Simulation summary

Formula  Space group  Functional  Remark  Formation enthalpy [eV/atom]
monoclinic InAl2As3  Cc, No. 9  SOGGA  doubtful: it includes the strain energy of another functional's geometry  -0.28
monoclinic In5P2As2Sb  Cm, No. 8  DFT-r2SCAN  -  -0.34
monoclinic TaSn2S6  C2/m, No. 12  PET-OMAD-S (machine-learned potential)  doubtful: it includes the strain energy of another functional's geometry  -0.61
tetragonal Ir2ZnGa  P4/mmm, No. 123  DFT (LDA)  doubtful: it includes the strain energy of another functional's geometry  -0.32